DFT results

* LiHSe (space group Cc), +1.6% uniaxial strain along [001]: MS1 (remark: doubtful: the cells may differ in a second way, such as a distortion that only some of them made, so their differences needn't come from the stated change) uniaxial tensile stress (negative in compression) 0.498 GPa